Computed values

Compound  Space group  System  Method  Remark  ¹¹B isotropic HFCC [MHz]  A$_{dip}$(¹¹B) (A∥ = A$_{iso}$ + 2A_dip) [MHz]
h-BN  -  complex of an O substitutional on N and an interstitial H atom, at the measured lattice, charge +1, spin 1/2, about Cs symmetry, nucleus: B with 1 H at 1.35 Å, 2 N at 1.45 Å and 1 O at 1.55 Å, 1.35 Å from the atom with the most spin  HSE06 hybrid DFT  in a test radical the isotropic part was over 25% off the all-electron value  1.19  12.7
4H-SiC  P63mc  Al on Si's site next to B on Si's site, 4H polytype, charge -1, spin 1/2, on the hexagonal site of Si and the quasi-cubic site of Si, about Cs symmetry, nucleus: B with 3 C at 1.60 to 1.66 Å, part of the defect, 2.5 Å from the atom with the most spin  r2SCAN on HSE06 geometries  in a test radical the isotropic part was over 25% off the all-electron value  -4.40  0.55